clean GaAs(001)-c(4×4)α surface, reaction H2S(g) → SH* + H* (dissociative adsorption; SH goes to the Ga atom and H to the As atom) at the two atoms of one dimer (bare Ga and bare As), the dimer is the middle one of its block, 1.28 nm² cell
functional: transition-state theory on r2SCAN+rVV10
remark: this method missed its lab check on barriers
log10 of the reaction rate per free site in s⁻¹ from the gas at 1 Torr and 400 °C: 1.7
log10 of the reaction rate per free site in s⁻¹ from the gas at 1 Torr and 550 °C: 1.9
log10 of the reaction rate per free site in s⁻¹ from the gas at 1 Torr and 700 °C: 2.0
common logarithm of the rate constant in s⁻¹ for the adsorbed reactant to cross the barrier at 400 °C: 7.2
common logarithm of the rate constant in s⁻¹ for the adsorbed reactant to cross the barrier at 550 °C: 8.1
common logarithm of the rate constant in s⁻¹ for the adsorbed reactant to cross the barrier at 700 °C: 8.7

Si₀.₅Ge₀.₅(100) (2×1) reconstruction with one Cl on each atom of the dimers, etch step H(g) → H (on its neighbour Si), with the surface's Si-Si parted (the first reaction of H• near the Si-Si back bond of (*Ge)(*GeCl)(*Si)SiCl), 1.22 nm² cell
functional: transition-state theory on rev-vdW-DF2//r2SCAN+rVV10
remark: r2SCAN+rVV10 missed its lab check on barriers; a lower path may exist; another bond may react more easily; one random arrangement of the alloy; semilocal DFT tends to lower or remove radicals' barriers; the saddle may be that of another motion
log10 of the reaction rate per free site (s⁻¹) from the gas at 1 Torr and 25 °C: 5.5
log10 of the reaction rate per free site (s⁻¹) from the gas at 1 Torr and 250 °C: 5.4
log10 of the reaction rate per free site (s⁻¹) from the gas at 1 Torr and 600 °C: 5.4

α-cristobalite SiO₂(101) slab terminated by 4.9 single Si–OH groups per nm² of surface, etch step (*NH)Si(CH3)3 + HCl(g) → *NH2 + SiCl(CH3)3(g) (HCl breaking the last Si-N back bond), 1.63 nm² cell
functional: transition-state theory on HSE06-D3(BJ)//r2SCAN+rVV10
remark: r2SCAN+rVV10 missed its lab check on barriers; a higher saddle may lie on the way; the saddle covers only a later part of the step
log10 of the reaction rate per free site in s⁻¹ from the gas phase at 1 Torr and 250 °C: -1.9
log10 of the reaction rate per free site in s⁻¹ from the gas phase at 1 Torr and 600 °C: -0.5
log10 of the rate constant in s⁻¹ for passage from the adsorbed state through the TS at 25 °C: -7.0
log10 of the rate constant in s⁻¹ for passage from the adsorbed state through the TS at 250 °C: 1.4
log10 of the rate constant in s⁻¹ for passage from the adsorbed state through the TS at 600 °C: 6.0

bare InAs(110), etch step CF3I(g) → CF3 (on 1 In) + I (on 1 As) (CF3I breaking its C-I bond), 1.57 nm² cell
functional: transition-state theory on ωB97M-V//r2SCAN+rVV10
remark: not checked against measurements
log10 of the reaction rate per free site (s⁻¹) from the gas at 1 Torr and 25 °C: -11.2
log10 of the reaction rate per free site (s⁻¹) from the gas at 1 Torr and 250 °C: -5.7
log10 of the reaction rate per free site (s⁻¹) from the gas at 1 Torr and 600 °C: -2.6
lg(k/s⁻¹) at 25 °C, reactant already adsorbed: -8.5
lg(k/s⁻¹) at 250 °C, reactant already adsorbed: 0.6
lg(k/s⁻¹) at 600 °C, reactant already adsorbed: 5.4

Si(111) whose top-layer Si atoms each carry one H, etch step (*Si)SiBr3 + Br(g) → *Si• + SiBr4(g) (Br• breaking the last Si-Si back bond; once the site has reacted with 2 HBr), 1.15 nm² cell
functional: transition-state theory on RPBE//r2SCAN+rVV10
remark: r2SCAN+rVV10 missed its lab check on barriers; semilocal DFT tends to lower or remove radicals' barriers; the path was followed in a higher electronic state; without the halogen atom's spin-orbit coupling
log10 of the reaction rate per free site (s⁻¹) from the gas at 1 Torr and 25 °C: -3.5
log10 of the reaction rate per free site (s⁻¹) from the gas at 1 Torr and 250 °C: -0.2
log10 of the reaction rate per free site (s⁻¹) from the gas at 1 Torr and 600 °C: 1.6

bare (110)-oriented In₀.₅Ga₀.₅As substrate, etch step *AsH + HF(g) → F (on 1 Ga) + *AsH-H (HF splitting its H-F bond; once the site has reacted with 1 HF), 1.46 nm² cell
functional: transition-state theory on HSE06-D3(BJ)//r2SCAN+rVV10
remark: not checked against measurements; a lower path may exist; the alloy is an ordered stand-in
log10 of the reaction rate per free site in s⁻¹ from the gas phase at 1 Torr and 250 °C: -0.8
log10 of the reaction rate per free site in s⁻¹ from the gas phase at 1 Torr and 600 °C: 1.3
log10 of the rate constant in s⁻¹ for passage from the adsorbed state through the TS at 25 °C: -10.2
log10 of the rate constant in s⁻¹ for passage from the adsorbed state through the TS at 250 °C: 0.6
log10 of the rate constant in s⁻¹ for passage from the adsorbed state through the TS at 600 °C: 6.4

amorphous Si₃N₄ surface terminated with 4.3 NH₂ and 4.3 NH per nm², etch step (*N)2(*NH)Si(NH2) + HF(g) → (*N)(*NH)SiF(NH2) + *NH (HF breaking the Si-N back bond (to *N)), at the Si that starts bonded to N at 1.71, N at 1.71, N at 1.81 and N at 1.85 Å, whose 1.85 Å bond breaks, 1.16 nm² cell
functional: transition-state theory on RPBE//r2SCAN+rVV10
remark: r2SCAN+rVV10 missed its lab check on barriers; a higher saddle may lie on the way; its edge-sharing tetrahedra may be unusually reactive; one patch of a glass that a learned potential made; one site of one small amorphous model; the surface is metastable, as it has a lower form; this method's largest rise lies between other states
log10 of the reaction rate per free site in s⁻¹ from the gas phase at 1 Torr and 250 °C: -5.6
log10 of the reaction rate per free site in s⁻¹ from the gas phase at 1 Torr and 600 °C: -2.2
log10 of the rate constant in s⁻¹ for passage from the adsorbed state through the TS at 25 °C: -10.4
log10 of the rate constant in s⁻¹ for passage from the adsorbed state through the TS at 250 °C: -0.4
log10 of the rate constant in s⁻¹ for passage from the adsorbed state through the TS at 600 °C: 5.0

hydroxylated monoclinic HfO₂(1̄11) with 2.3 terminal and 2.3 bridging OH/nm², reaction O-AlMeCl* + H2O → O-AlCl(OH)* + CH4 (co-reactant's ligand exchange; following O-H* + AlMe2Cl → O-AlMeCl* + CH4; the grafted Al is bonded to one O and one OH of the surface), 1.31 nm² cell
functional: transition-state theory on rev-vdW-DF2//r2SCAN+rVV10
remark: r2SCAN+rVV10 missed its lab check on barriers; a higher saddle may lie on the way; a lower path may exist; the barrier may be largely the molecule's release from another site
log10 of the reaction rate per free site in s⁻¹ from the gas at 1 Torr and 300 °C: -1.9
log10 of the reaction rate per free site in s⁻¹ from the gas at 1 Torr and 400 °C: -1.4
common logarithm of the rate constant in s⁻¹ for the adsorbed reactant to cross the barrier at 100 °C: -8.8
common logarithm of the rate constant in s⁻¹ for the adsorbed reactant to cross the barrier at 200 °C: -4.2
common logarithm of the rate constant in s⁻¹ for the adsorbed reactant to cross the barrier at 300 °C: -1.2
common logarithm of the rate constant in s⁻¹ for the adsorbed reactant to cross the barrier at 400 °C: 0.9

fluorinated β-Ga₂O₃(010) with 11.6×10¹⁴ F/cm², ligand transfer F* + SiH4 → H* + SiH3F, which hands H to a top Ga atom (originally bonded to 3 F and 2 O), 1.37 nm² cell
functional: transition-state theory on ωB97M-V//r2SCAN+rVV10
remark: r2SCAN+rVV10 missed its lab check on barriers; the surface is metastable, as it has a lower form
log10 of the reaction rate per free site (s⁻¹) from the gas at 1 Torr and 150 °C: 2.7
log10 of the reaction rate per free site (s⁻¹) from the gas at 1 Torr and 250 °C: 2.7
log10 of the reaction rate per free site (s⁻¹) from the gas at 1 Torr and 350 °C: 2.8
lg(k/s⁻¹) at 150 °C, reactant already adsorbed: 6.4
lg(k/s⁻¹) at 250 °C, reactant already adsorbed: 7.6
lg(k/s⁻¹) at 350 °C, reactant already adsorbed: 8.4

otherwise H-terminated Ge(001)-(2×1), reaction SiCl4(g) → SiCl3* + Cl* (dissociative adsorption; SiCl3 goes to the Ge atom and Cl to the Sn atom) at neighbouring atoms of two dimers in one row (bare Ge and bare Sn), 2.56 nm² cell
functional: transition-state theory on rev-vdW-DF2//r2SCAN+rVV10
remark: r2SCAN+rVV10 missed its lab check on barriers; a lower path may exist
log10 of the reaction rate per free site in s⁻¹ from the gas at 1 Torr and 300 °C: -0.5
log10 of the reaction rate per free site in s⁻¹ from the gas at 1 Torr and 400 °C: -0.1
log10 of the reaction rate per free site in s⁻¹ from the gas at 1 Torr and 500 °C: 0.1
common logarithm of the rate constant in s⁻¹ for the adsorbed reactant to cross the barrier at 300 °C: 7.4
common logarithm of the rate constant in s⁻¹ for the adsorbed reactant to cross the barrier at 400 °C: 8.1
common logarithm of the rate constant in s⁻¹ for the adsorbed reactant to cross the barrier at 500 °C: 8.6

OH-covered a-Ta₂O₅ with 4.7 OH nm⁻², reaction O-AlEt2* + H2O → O-AlEt(OH)* + C2H6 (co-reactant's ligand exchange; following O-H* + AlEt3 → O-AlEt2* + C2H6; the grafted Al is bonded to one O and one OH of the surface), 1.27 nm² cell
functional: transition-state theory on RPBE//r2SCAN+rVV10
remark: r2SCAN+rVV10 missed its lab check on barriers; a lower path may exist; one patch of a glass that a learned potential made
log10 of the reaction rate per free site in s⁻¹ from the gas at 1 Torr and 100 °C: -6.4
log10 of the reaction rate per free site in s⁻¹ from the gas at 1 Torr and 200 °C: -4.6
log10 of the reaction rate per free site in s⁻¹ from the gas at 1 Torr and 300 °C: -3.5
log10 of the reaction rate per free site in s⁻¹ from the gas at 1 Torr and 400 °C: -2.6
common logarithm of the rate constant in s⁻¹ for the adsorbed reactant to cross the barrier at 100 °C: 2.4

bare Ge(111), with adatoms and rest atoms (2×2), etch step CH2F2(g) → CH2F (on 1 Ge) + F (on 1 Ge) (CH2F2 breaking its C-F bond), 1.66 nm² cell
functional: transition-state theory on HSE06-D3(BJ)//r2SCAN+rVV10
remark: not checked against measurements
log10 of the reaction rate per free site in s⁻¹ from the gas phase at 1 Torr and 25 °C: -18.4
log10 of the reaction rate per free site in s⁻¹ from the gas phase at 1 Torr and 250 °C: -9.8
log10 of the reaction rate per free site in s⁻¹ from the gas phase at 1 Torr and 600 °C: -4.9
log10 of the rate constant in s⁻¹ for passage from the adsorbed state through the TS at 25 °C: -12.0
log10 of the rate constant in s⁻¹ for passage from the adsorbed state through the TS at 250 °C: -2.1
log10 of the rate constant in s⁻¹ for passage from the adsorbed state through the TS at 600 °C: 3.2

fluorine-terminated rutile SnO₂(110) at 9.3 F nm⁻², ligand transfer F* + HBr → Br* + HF, which hands Br to a top Sn atom (originally bonded to 5 O and 1 F), 1.29 nm² cell
functional: transition-state theory on RPBE//r2SCAN+rVV10
remark: r2SCAN+rVV10 missed its lab check on barriers; sensitive to the slab's thickness
log10 of the reaction rate per free site (s⁻¹) from the gas at 1 Torr and 150 °C: -11.1
log10 of the reaction rate per free site (s⁻¹) from the gas at 1 Torr and 250 °C: -8.5
log10 of the reaction rate per free site (s⁻¹) from the gas at 1 Torr and 350 °C: -6.8

m-ZrO₂(1̄11) fluorinated to 18.0 F per nm², ligand transfer F* + In(CH3)3 → CH3* + InF(CH3)2, which hands CH3 to a top Zr atom (originally bonded to 5 F and 3 O), 1.33 nm² cell
functional: transition-state theory on r2SCAN+rVV10
remark: this method missed its lab check on barriers; a lower path may exist; the products lie above the transition state; the starting site has a lower form; the surface is metastable, as it has a lower form
log10 of the reaction rate per free site (s⁻¹) from the gas at 1 Torr and 150 °C: 0.5
log10 of the reaction rate per free site (s⁻¹) from the gas at 1 Torr and 250 °C: 0.3
log10 of the reaction rate per free site (s⁻¹) from the gas at 1 Torr and 350 °C: 0.2
lg(k/s⁻¹) at 150 °C, reactant already adsorbed: 5.8
lg(k/s⁻¹) at 250 °C, reactant already adsorbed: 6.8
lg(k/s⁻¹) at 350 °C, reactant already adsorbed: 7.5

rutile TiO₂(110), clean surface, reaction H2 → H* + H* (dissociative adsorption), 1.15 nm² cell
functional: transition-state theory on r2SCAN+rVV10
remark: this method missed its lab check on barriers; sensitive to the slab's thickness
log10 of the reaction rate per free site in s⁻¹ from the gas at 1 Torr and 100 °C: -5.1
log10 of the reaction rate per free site in s⁻¹ from the gas at 1 Torr and 200 °C: -3.3
log10 of the reaction rate per free site in s⁻¹ from the gas at 1 Torr and 300 °C: -2.1
log10 of the reaction rate per free site in s⁻¹ from the gas at 1 Torr and 400 °C: -1.3

β-ZrF₄ (1̄11) surface, ligand transfer F* + B(CH3)3 → CH3* + BF(CH3)2, which hands CH3 to a top Zr atom (originally bonded to 6 F), 1.80 nm² cell
functional: transition-state theory on RPBE//r2SCAN+rVV10
remark: r2SCAN+rVV10 missed its lab check on barriers; a lower path may exist
log10 of the reaction rate per free site (s⁻¹) from the gas at 1 Torr and 150 °C: -19.4
log10 of the reaction rate per free site (s⁻¹) from the gas at 1 Torr and 250 °C: -15.7
log10 of the reaction rate per free site (s⁻¹) from the gas at 1 Torr and 350 °C: -13.2